{"formula": "NiAg7", "sg": "Fm-3m", "case": "Mg substituting for Ag (next to 12 Ag), 1 in 28", "xc": "vdW-DF-cx", "density of states within about 0.4 eV of the Fermi level [states/eV per atom]": 0.380}
{"formula": "Ge1 Rb2 Se4 Zn1", "sg": "I-42m", "case": "point defect Al_Zn, on 1 of 4 sublattice sites", "xc": "PET-OMat-S (machine-learned potential)", "substitution energy [eV]": -0.3}
{"formula": "C2 In1 Nb4 P1", "sg": "P-6m2", "case": "(11-20)-oriented surface, 8.0-Å-thick slab", "xc": "r²SCAN", "density of states within about 0.2 eV of the Fermi level [states/eV per atom]": 0.604}
{"formula": "intermetallic Ti2Rh", "sg": "I4/mmm", "case": "(001)-oriented surface, 19.4-Å-thick slab", "xc": "vdW-DF-C09", "remark": "doubtful: it includes the strain energy of another functional's geometry", "surface energy [J/m2]": 3.2}
{"formula": "intermetallic VPd9Sn2", "sg": "P4/mmm", "case": "point defect In_Sn, on 1 of 4 sublattice sites", "xc": "GGA-PBEsol", "remark": "doubtful", "net spin moment of the cell [μB]": 1.162}
{"formula": "Sc2InN3 (scandium indium nitride)", "sg": "Pmmm", "case": "neutral point defect N_i, supercell of 24 atoms", "xc": "r²SCAN", "largest shift of a host atom [Å]": 0.635}
{"formula": "Ti8Si2C3N", "sg": "Cm", "xc": "DFT-LDA", "volume [Å³/atom]": 12}
{"formula": "As2 Ga6 N1 P3", "sg": "Pm", "case": "neutral point defect v_As (site 1 of 2), supercell of 24 atoms", "xc": "HSE", "remark": "doubtful", "net spin moment of the cell [μB]": 0.000, "largest spin moment on one atom [μB]": 0.000}
{"formula": "CaFe6Ge6 (calcium iron germanide)", "sg": "P6/mmm", "xc": "HSE", "remark": "doubtful: the run may have ended in a false, metastable or unconverged electronic or spin state", "density of states within about 0.4 eV of the Fermi level [states/eV per atom]": 0.223, "largest spin moment on one atom [μB]": 2.812}
{"formula": "CaMnF6 (calcium manganese fluoride)", "sg": "R-3", "case": "neutral point defect Mn_Ca, vs. pure elements, 32 atoms/cell", "xc": "HSE", "remark": "doubtful: it includes the strain energy of another functional's geometry", "formation energy [eV]": 3.9}
{"formula": "Rh4CuAl5", "sg": "P4/mmm", "case": "(110) surface, 8.4 Å film", "xc": "r²SCAN+SOC", "work function [eV]": 4.8}
{"formula": "Y2Ir3PtSi4 (yttrium iridium platinum silicide)", "sg": "C222", "case": "point defect As_Si (site 3 of 3), on 1 of 12 sublattice sites", "xc": "r²SCAN", "substitution energy [eV]": 0.8}